Computed values

* barium magnesium fluoride Ba₂MgF₆ in No. 164, (101̄0) facet, 14.9 Å slab: GGA-PBEsol calculated band gap 5.22 eV
* hafnium nitride HfN, (112̄0) slab, ~8 Å thick, outermost Hf replaced by Ti: HSE12 calculated band gap 0.00 eV
* La3ZnAl3Si2 in P-62m, (10-10) surface, 6.2 Å film: HSE calculated band gap 0.00 eV
* titanium vanadium oxide TiVO₄ in No. 20, (110) facet, 4.6 Å slab: HSEsol calculated band gap 2.28 eV
* Sc3Hf3MnTeSe in P-6: HSE calculated band gap 0.00 eV
* barium cobalt tantalum oxide BaCoTaO₅ in No. 15, (110) facet, 10.6 Å slab: HSE calculated band gap 3.03 eV
* Mg2Pb2Se3Te in P1: MS1 calculated band gap 1.22 eV
* HfSHBr in R3m: HSE06+D3 calculated band gap 3.12 eV